Computed values

crystal & case & functional & remark & result \\
\hline
β-Si3N4(0001) with 6.0 NH2 and 6.0 NH per nm² & C atom (in C5H7O2, which has no bond to the surface; bonded to O and 2 C; one of 2 alike) of reacted acetylacetone (enol) (split into C5H7O2 (with no bond to the surface) and H (on N)), coverage 0.67 per nm² & r²SCAN ΔSCF on r²SCAN+rVV10 geometries & not checked against measurements; other products may be lower & ΔE_B(C 1s) relative to C bonded to O and 2 C in the free Hacac molecule, C–O 1.25 Å, C–C 1.43–1.50 Å -2.40 eV; initial-state part of the C 1s shift (relative to C bonded to O and 2 C in gaseous Hacac, C-O 1.25 Å, C-C 1.43 to 1.50 Å) -1.33 eV; final-state (screening) part of the C 1s shift (relative to C bonded to O and 2 C in gaseous Hacac, C-O 1.25 Å, C-C 1.43 to 1.50 Å) -1.07 eV \\
adsorbate-free Co(0001) & C atom (bonded to 3 H and C; one of 3 alike) of intact adsorbed NEt3, adsorbate coverage of 1.19 per nm² & r²SCAN ΔSCF on r²SCAN+rVV10 geometries & not checked against measurements; the hole is probably overscreened in this small cell & core-level C 1s binding-energy shift (relative to C bonded to 3 H and C in gaseous NEt3, after adding the adsorbate-free surface's work function) -0.62 eV; final-state (screening) part of the C 1s shift (relative to C bonded to 3 H and C in gaseous NEt3, after adding the adsorbate-free surface's work function) -2.29 eV \\
(0001) face of ruthenium with 25% of its hcp hollows filled by oxygen in a 2×2 superstructure & C atom (bonded to H and 2 C, and to Ru of the surface; one of 4 alike) of intact adsorbed benzaldehyde, adsorbate coverage of 0.99 per nm² & PBEsol ΔSCF on r²SCAN+rVV10 geometries & not checked against measurements; a bond of the surface opens & core-level C 1s binding-energy shift (relative to C bonded to H and 2 C in gaseous benzaldehyde, a mean over 4 such atoms, after adding the adsorbate-free surface's work function) -1.45 eV \\
bare Pt(111) & C atom (in CH3; bonded to 3 H, and to Pt of the surface) of the adsorbed product of the step GaMe3 → GaMe2* + Me*, coverage 0.94 per nm² & RPBE ΔSCF on r²SCAN+rVV10 geometries & not checked against measurements; the program warned about the relaxation's electronic state; the product may have lower forms & chemical shift ΔE_b of the C 1s core level, vacuum-referenced by adding the adsorbate-free surface's work function, relative to C bound to 3 H and Ga in an isolated Ga(CH3)3 molecule -1.01 eV \\
SiO2-covered 4H-SiC(11-20) & C atom (bonded to 3 Si at 1.77 to 1.78 Å; 2.1 Å from the defect's centre; 2.0 Å into the 4H-SiC from the interface) at a Si vacancy (charge -3; spin moment 1 μB; 3.8 Å into the 4H-SiC from the interface) in a stack & HSE06 ΔSCF & atoms' shifts narrowly missed their lab check; one small model of the interface; the mean of any spin-split line & ΔBE(C 1s) vs. the interior average of defect-free 4H-SiC -3.08 eV \\
Si0.5Ge0.5(100)-(2×1):Cl with one Cl per dimer atom & C atom (in CH3; bonded to 3 H, and to Si of the surface) of reacted AlMe2Cl (split into CH3AlCl2 (with Cl from the slab, on Cl) and CH3 (on Si)), adsorbate coverage of 0.82 per nm² & r²SCAN ΔSCF on r²SCAN+rVV10 geometries & not checked against measurements; one random arrangement of the alloy; other products may be lower & C 1s XPS chemical shift vs. gas-phase Al(CH3)2Cl (its C bonded to 3 H and Al) -0.92 eV; ground-state (initial-state) contribution to the C 1s CLS relative to C bonded to 3 H and Al in gas-phase AlMe2Cl 1.18 eV; final-state part of the C 1s binding-energy shift vs. C bonded to 3 H and Al in gas-phase AlMe2Cl -2.10 eV \\
α-cristobalite SiO2(101) with 4.9 Q³ silanols/nm² & C atom (in C4H9Cl2HfO; bonded to 3 H and C; one of 3 alike) of the adsorbed product of the step O-HfCl3* + tBuOH → O-HfCl2(OtBu)* + HCl (earlier: HfCl4 binds at O-H and loses Cl as HCl), adsorbate coverage of 0.61 per nm² & HSE06 ΔSCF on r²SCAN+rVV10 geometries & not checked against measurements; the product may have lower forms & core-level C 1s binding-energy shift (relative to C bonded to 3 H and C in gaseous tBuOH) -0.39 eV \\
amorphous Ta2O5 with 4.7 OH per nm² & C atom (in C6H18N3Ti; bonded to 3 H and N; one of 6 alike) of the adsorbed product of the step O-H* + Ti(NMe2)4 → O-Ti(NMe2)3* + HNMe2, coverage 0.79 per nm² & PBEsol ΔSCF on r²SCAN+rVV10 geometries & not checked against measurements; one small patch, and a learned potential made the glass; the surface is metastable, as it has a lower form; the product may have lower forms & core-level C 1s binding-energy shift relative to C bonded to 3 H and N in gaseous Ti(NMe2)4, a mean over 8 such atoms -0.80 eV \\
wurtzite ZnO(10-10) hydroxylated to 3.0 terminal and 3.0 bridging OH plus 3.0 adsorbed H2O per nm² & C atom (in C6H18HfN3; bonded to 3 H and N; one of 6 alike) of the adsorbed product of the step O-H* + Hf(NMe2)4 → O-Hf(NMe2)3* + HNMe2, adsorbate coverage of 0.75 per nm² & r²SCAN ΔSCF on r²SCAN+rVV10 geometries & not checked against measurements; the product may have lower forms & core-level shift of C 1s, referenced to C bonded to 3 H and N in isolated Hf(NMe2)4, mean of 8 such atoms -1.01 eV; initial-state effect on the C 1s CLBE shift, referenced to C bonded to 3 H and N in Hf(NMe2)4 vapor, mean over 8 such atoms -0.14 eV; ΔE_FS(C 1s) vs. ⟨C(3 H, N)⟩ over 8 atoms in Hf(NMe2)4(g) -0.87 eV \\
clean (10-10)-oriented GaN surface & C atom (bonded to H and 2 C, and to Ga of the surface) of intact adsorbed acetylacetone (enol), adsorbate coverage of 1.01 per nm² & HSE06 ΔSCF on r²SCAN+rVV10 geometries & not checked against measurements; at best metastable, as a reacted form is lower & C 1s binding energy shift relative to C bonded to H and 2 C in gas-phase acetylacetone -0.91 eV \\
clean m-HfO2(-111) & C atom (bonded to 3 H and N; one of 3 alike) of intact adsorbed NMe3, adsorbate coverage of 0.76 per nm² & HSE06 ΔSCF on r²SCAN+rVV10 geometries & not checked against measurements & core-level C 1s binding-energy shift (relative to C bonded to 3 H and N in gaseous NMe3) 0.01 eV \\
adsorbate-free Ir(111) & C atom (bonded to O and Co; one of 2 alike) of intact adsorbed dicobalt hexacarbonyl tert-butylacetylene, adsorbate coverage of 0.63 per nm² & r²SCAN ΔSCF on r²SCAN+rVV10 geometries & not checked against measurements; partly dissociated, with a bond stretched by over 18%; at best metastable, as a reacted form is lower & core-level C 1s binding-energy shift (relative to C bonded to O and Co in gaseous CCTBA, a mean over 6 such atoms, after adding the adsorbate-free surface's work function) -1.90 eV; initial-state part of the C 1s shift (relative to C bonded to O and Co in gaseous CCTBA, a mean over 6 such atoms, after adding the adsorbate-free surface's work function) 0.33 eV; final-state (screening) part of the C 1s shift (relative to C bonded to O and Co in gaseous CCTBA, a mean over 6 such atoms, after adding the adsorbate-free surface's work function) -2.23 eV \\